Calculated properties

Task: estimate the r²SCAN+rVV10 result for the reaction O-H* + HfI4 → O-HfI3* + HI on amorphous Al2O3 with 7.2 OH per nm² (1.11 nm² cell) (remark: this method missed its lab check on barriers; a higher saddle may lie on the way; a lower path may exist; includes a surface proton's move; one patch of a glass that a learned potential made; other bonds change too; the slab has a lower form).
Answer: activation barrier relative to the adsorbed state 0.89 eV

Task: estimate the rev-vdW-DF2 result for solid Zr2(acac)2(OiPr)6 (molecular crystal, SG P-1, 1 f.u./primitive cell) (remark: the volume may be wrong, to judge by measurements).
Answer: ρ 1.368 g/cm³ and lowest optical phonon frequency at Γ 8 cm-1